DFT results

According to DFT-r2SCAN, the Σ9 (114)[1-10] symmetric tilt grain boundary in diamond-cubic Ge (remark: a lower structure may exist; may depend on the cell's size; the boundary is a wide layer) has a d_min(Ge-Ge) of 2.42 Å.